r2SCAN ΔSCF gives an O–Ga defect pair (O_N–Ga_Al) in AlN (charge -1, atom: Al with 1 O at 1.76 Å and 3 N at 1.87 to 1.89 Å, 1.8 Å from the defect) (remark: such values missed their lab check, which had only other elements) an Al 2p core-level shift (CLS) referenced to the ideal bulk crystal of -0.27 eV, an initial-state contribution to the Al 2p core-level shift relative to the perfect crystal of -0.33 eV and a final-state relaxation contribution to the Al 2p BE shift from the perfect-lattice value of 0.06 eV.